Calculated properties

At the PBEsol on HSE06 geometries level, the osmium interstitial (Osᵢ) in Si (charge -1, spin 1/2, about D2d symmetry, nucleus: Si with 4 Si at 2.35 to 2.36 Å, 5.95 Å from the atom with the most spin, mean of 8 alike) (remark: the isotropic part lacks core polarization) shows an isotropic ²⁹Si hyperfine coupling a of -8.31 MHz and an axial ²⁹Si hyperfine coupling b (A∥ = a + 2b) of -0.64 MHz.